First-principles data

- ordered Cd0.5Hg0.5Se (P4/mmm, no. 123): BEEF-vdW formation energy -0.22 eV/atom
- ordered Mg0.5Cd0.5S (P4/mmm, no. 123): DFT-HSE06 calculated smallest direct gap 2.503 eV
- Pb3CdTe4 (Pmmm): AM05 volume 32.1 Å³/atom
- CsI2 (C2/m, no. 12), under biaxial strain of -2% in the (100) plane: DFT-PBEsol static dielectric constant 10.9
- AgCd2InS4 (I-42m, no. 121): DFT-HSE06 calculated smallest direct gap 1.771 eV
- B1 YSb: DFT-r2SCAN (remark: doubtful) shear modulus (Hill average) 40.29 GPa, Young's modulus (Hill average) 99.84 GPa, elastic constant C11 151.8 GPa, Poisson's ratio (Hill average) 0.239, longitudinal speed of sound in a polycrystal 4.483 km/s, transverse speed of sound in a polycrystal 2.625 km/s
- Ge3N4 (P31c, no. 159), +2.4% strain along [11-20], no Poisson relaxation: DFT-r2SCAN static dielectric constant 9.3; vs measured: Ge3N4 (amorphous): static permittivity = 8 (CVD film)
- Ru2CuAl3 (P4/mmm, no. 123): DFT-r2SCAN density of states within about 0.4 eV of the Fermi level 0.362 states/eV per atom, highest zone-centre vibration of the computed cell 401.9 cm⁻¹
- Cu3Mn (R-3m, no. 166): optB88-vdW+SOC (remark: not the ground state) net magnetic moment 0.91 μB/atom
- Cs2K2Mg4SbP3 (I4mm): evGW0@PBEsol calculated band gap 1.95 eV
- Al3PAsSb (Cm, no. 8), shear strain of +4.5% between the [010] and [001] directions: DFT-PBEsol energy relative to the unstrained cell 5.980 meV/atom, shear stress 1.776 GPa
- Ta2VC3 (P4/nmm, no. 129): PET-OMat-S (machine-learned potential) formation energy -0.55 eV/atom